Calculations on a Ga dangling bond (backed by two As and one O) with added SH near the interface of Al2O3 on cation-terminated In0.5Ga0.5As(001) (0.3 Å from interface 2 on the In<sub>0.5</sub>Ga<sub>0.5</sub>As side, bottom cation-terminated In<sub>0.5</sub>Ga<sub>0.5</sub>As(001) surface in contact with Al<sub>2</sub>O<sub>3</sub>) with DFT (r2SCAN) (remark: one site in one model; the passivant also bonds to other atoms; this method missed its lab check) yield a r(S-H) at charge 0 of 1.346 Å, a harmonic S-H stretch frequency at charge 0 of 2623 cm-1, an anharmonic S-H stretch wavenumber, charge state 0 of 2512 cm-1, a harmonic S–deuterium stretch wavenumber, q = 0 of 1883 cm-1 and an anharmonic ν(S-D), q = 0 of 1826 cm-1.